* the product complex of the gas-phase ligand exchange MoOCl4 + In(CH3)3 → MoO(CH3)Cl3 + In(CH3)2Cl, singlet: ωB97X-D3(BJ) Mo-Cl internuclear distance for the bond broken in going from reactants to products 2.65 angstrom, MBO of the Mo–Cl bond that breaks in the reaction 0.55, In-C internuclear distance for the bond broken in going from reactants to products 3.88 angstrom, MBO of the In–C bond that breaks in the reaction 0.00, d(Mo–C) for the bond formed by the reaction 2.12 angstrom, Mayer bond order of the Mo–C bond formed in the reaction 1.10
* amorphous InGaZnO4 with a surface OH density of 6.9 nm⁻², C atom (bonded to 3 H and C; one of 6 alike) of intact adsorbed SiH2(NHtBu)2, adsorbed at a surface density of 0.43 × 10¹⁴ per cm²: PBEsol ΔSCF on r2SCAN+rVV10 geometries (remark: its lab check passed, but had no case like this; one small patch, and a learned potential made the glass; the surface is metastable, as it has a lower form; a bond of the surface opens) C 1s binding energy (referenced to the vacuum level of the adsorbate-free surface, calibrated to one measured line) 289.70 eV
* gaseous MgCp(CF3)⁻, doublet, anion of: (cyclopentadienyl)(trifluoromethyl)magnesium: ωB97X-D3(BJ) zero-point energy 2.603 eV
* alpha-germanium, Mn interstitial, at the measured lattice, charge +2, spin 5/2, about Td symmetry, nucleus: Mn with 10 Ge at 2.57 to 2.88 Å, part of the defect and with the most spin: r2SCAN on HSE06 geometries (remark: transition-metal guests' couplings missed their lab check; the orbital term is left out, and may be large) ⁵⁵Mn isotropic hyperfine coupling constant -41.2 MHz, axial hyperfine constant b(⁵⁵Mn) (A∥ = A_iso + 2b) 0.00 MHz
* isolated Nb adatom at the A step of stepped Re(0001) (square microfacet): transition-state theory on r2SCAN+rVV10 (remark: this method missed its lab check on barriers) single-path rate of adatom descent at the step via the hopping mechanism at 25 °C 0.0066 s⁻¹, single-path rate of adatom descent at the step via the hopping mechanism at 100 °C 5.6 s⁻¹, single-path rate of adatom descent at the step via the hopping mechanism at 250 °C 12000 s⁻¹, single-path rate of adatom descent at the step via the hopping mechanism at 400 °C 890000 s⁻¹
* rhombohedral perovskite lanthanum aluminum oxide, Nb dopant on an Al site: HSE06 maximum stable charge state 2 e, lower end of the stable charge-state range -1 e
* reaction HCOOH* → HCO* + OH* on Ru(10-15) precovered with 1.2 dmpd per nm², 1.69 nm² cell, dmpd: 2,4-dimethylpentadienyl: harmonic transition-state theory on rev-vdW-DF2 (remark: this method missed its lab check on clean surfaces' barriers) log10(k_f/s⁻¹) at 200 °C 9.0, log10(k_f/s⁻¹) at 300 °C 9.7, log10(k_f/s⁻¹) at 400 °C 10.3, lg(k_rev/s⁻¹) at 300 °C, site-normalised, unit coverages -0.5
* HfI4* + SiCl3* → HfI3* + SiCl3I* over Si-terminated HfSi(210), with the axes ordered b < c < a: optB88-vdW//rev-vdW-DF2 (remark: the same calculation in rev-vdW-DF2 missed its lab check; close to its periodic image, so may depend on the cell's size; the barrier may be too low, as DFT didn't follow the whole path; a much lower path may exist) E_a relative to separately adsorbed reactants 1.63 eV
* defective α-AlF3(01-12) surface with one AlF3 added as an ad-unit, reaction Al(CH3COO)2* + F* → AlF(CH3COO)2(g) at the added Al atom (originally bonded to 5 F), 1.92 nm² surface cell: HSE06-D3(BJ)//r2SCAN+rVV10 (remark: not checked against measurements) energy change on desorption of the etch product 4.13 eV
* amorphous In-Ga-O with In:Ga = 2:1, O atom (bonded to 3 In and 1 Ga; 3.64 Å from the defect) at interstitial H (charge -1; as H on metal; nearest metals Ga at 1.7 Å, In at 2.2 Å, In at 2.8 Å, Ga at 2.9 Å and Ga at 3.1 Å): r2SCAN (remark: such values missed their lab check; a learned potential made the glass; the structure isn't a minimum in HSE06; usually not the lowest form at this charge) C_Q(¹⁷O) -3.40 MHz, η_Q 0.77
* reaction Al(iPr-amd)Cl* → AlCl* + iPr-amd* on Al-terminated NiAl(100), iPr-amd: N,N'-diisopropylacetamidinate: r2SCAN+rVV10//rev-vdW-DF2 (remark: this method puts whole depositions too far uphill) reaction energy for separately adsorbed reactants and products -0.25 eV
* hydroxylated alpha-Al2O3 (0001) carrying 15.3 × 10¹⁴ bridging OH/cm², band of the O-H stretch of OH bonded to two Al (the higher in wavenumber of 2 such; 3 modes per cell) at the reacting site before the step O-H* + SiPh(OMe)3 → O-SiPh(OMe)2* + MeOH, cell area 1.4 nm²: PBEsol (remark: not checked against measurements) IR intensity per cell with the field normal to the surface 34 km/mol
* HfO2:(Ba,W) in the polar Pca2₁ phase, on 3.12% and 3.12% of cation sites respectively, zero stress, single Hf30BaWO64 SQS, single domain, axis 1 ∥ long axis, axis 3 ∥ P (fluorite reference): HSE06 (remark: not checked against measurements) piezoelectric coefficient e33 -1.74 C m⁻², piezoelectric coefficient e31 -3.19 C m⁻², piezoelectric coefficient e32 -1.67 C m⁻², piezoelectric coefficient e15 -0.47 C m⁻², piezoelectric coefficient e24 0.54 C m⁻²
* o-hafnium dioxide [Pca21, No. 29], C dopant on an O site complexed with a Mg dopant on a Hf site, charge -1, at a 3-fold site of O, C1 symmetry, local vibrational mode: the only one, mainly a stretch of O-C: RPBE at r2SCAN's lattice (remark: its lab check passed, but had no case like this) harmonic wavenumber ν̃ 946 1/cm
* CH3 on Al/Rh-terminated RhAl(110) in the presence of preadsorbed chlorine (4.0 × 10¹⁴ atoms/cm²), surface cell area 1.01 nm²: r2SCAN+rVV10//rev-vdW-DF2 (remark: the same calculation in rev-vdW-DF2 missed its lab check on clean surfaces) chemisorption or physisorption energy (negative if bound) -1.48 eV, ΔΔE_ads vs. clean surface (positive = weaker binding) 0.43 eV
* aqueous-phase reaction between CH3C(O)OOH and GeF(OH)(GeH3)2 forming CH3COOH and GeF(OH)(GeH3)(OGeH3), in pure water, 1 M undissociated molecules, continuum solvation only: r2SCAN-D4/SMD//B3LYP-D4 (remark: checked against only a few measurements) ΔG_rxn at 25 °C -363.9 kJ mol⁻¹
* clean AlN(10-10), reaction GaCl3(g) → GaCl2* + Cl* (dissociative adsorption; GaCl2 goes to the N atom and Cl to the Al atom) at two top atoms that face each other across a trough (bare Al and bare N), 1.23 nm² cell: transition-state theory on HSE06-D3(BJ)//r2SCAN+rVV10 (remark: r2SCAN+rVV10 missed its lab check on barriers; other bonds change too) log10[k(1100 °C)/s⁻¹], starting from the adsorbed state 11.9, log10[k(1350 °C)/s⁻¹], starting from the adsorbed state 12.0, log10[k(1600 °C)/s⁻¹], starting from the adsorbed state 12.1
* regular Si–O bond near the SiO2/GaN interface on the polar faces, 1.4 Å into the amorphous SiO2 from interface 2, the N face, (000-1), of GaN against SiO2, total charge 0, reaction: Si-O + H2 → Si-H + H-O: RPBE + transition-state theory with a kT/h prefactor (remark: one path at one site in one model; the bonds that change differ from those named; may include a change elsewhere in the stack; not checked against measurements) log10 k_f (k_f in s⁻¹, ZPE-corrected) at 125 °C -25.4, log10 k_f (k_f in s⁻¹, ZPE-corrected) at 400 °C -9.5, log10 of the ZPE-corrected reverse rate constant in s⁻¹ at 125 °C -2.3, log10 of the ZPE-corrected reverse rate constant in s⁻¹ at 400 °C 4.2
* the reaction SiHCl3* → SiCl3* + H* on Co/Si-terminated CoSi(100) precovered with 3.4 CH2CHCH2 per nm², 1.17 nm² cell: rev-vdW-DF2 (remark: the layer rearranges into a higher form than its reference, and a lower one may exist) Si-H bond length in the transition state (breaking bond) 2.57 angstrom, transition-state imaginary-mode wavenumber with immobile slab atoms, sign dropped 348 1/cm, net atomic Bader charges summed over the adsorbate in the transition state -0.53 e, zero-point energy contribution to the forward activation barrier -0.05 eV
* diffusion of the pair of substitutional S and a vacancy on Si sites along the coincidence interface of tetragonal MoSi2(110) with TiN(001), lattices matched 6:12 by surface cells, in-plane rotation 1.7°, TiN lattice strained to fit by 2.7% and -3.8%: RPBE (remark: the same calculation in r2SCAN missed its lab check; an idealized interface) E_seg relative to the same defect in bulk MoSi2 (negative = bound) -2.00 eV
* Si3N4 (amorphous, surface NH2: 4.3 nm⁻², surface NH: 4.3 nm⁻²), loss peak (mostly the scissor of NH2 bonded to Si; the lower in wavenumber of 2 such) in the infrared difference spectrum (after less before, reacting groups only, field normal to the surface, 20 cm-1 line width) of the step N-H* + Hf(NMe2)4 → N-Hf(NMe2)3* + HNMe2, cell area 1.2 nm²: r2SCAN+rVV10 (remark: such values missed their lab check in r2SCAN+rVV10; one small patch, and a learned potential made the glass; the product may have lower forms) band position (harmonic approximation) 1548 1/cm
* amorphous In-Ga oxide (In:Ga = 1:5), O atom (bonded to 1 In and 2 Ga; 3.20 Å from the defect) at interstitial H (charge -1; as a hydroxyl; nearest metals Ga at 2.4 Å, In at 2.6 Å, Ga at 2.7 Å, Ga at 2.9 Å and Ga at 2.9 Å): r2SCAN (remark: such values missed their lab check; a learned potential made the glass; metals trap two of the electrons, and in HSE06 such forms are almost never as stable as charge +1) C_Q(¹⁷O) 4.98 MHz, η_Q 0.80
* monoclinic gallia, Ti dopant on a Ga site, charge 0, spin 1/2, on the Ga site with 6 O at a mean 2.00 Å, about Cs symmetry, nucleus: Ga with 6 O at 1.93 to 2.07 Å, 3.07 Å from the atom with the most spin, mean of 2 alike: HSE06 (remark: the isotropic part lacks core polarization) ⁶⁹Ga A-tensor eigenvalue of least magnitude 122 MHz, ⁶⁹Ga A-tensor eigenvalue of intermediate magnitude 123 MHz, largest-magnitude principal value of the ⁶⁹Ga hyperfine tensor 127 MHz
* O-deficient orthorhombic Pca2_1 ZrO2 with uncompensated vacancies on 3.12% of the O sites, epitaxial (001) film, in-plane biaxial strain of 0%, Zr32O62 supercell: r2SCAN+rVV10 average polar anion displacement relative to the fluorite structure 0.307 angstrom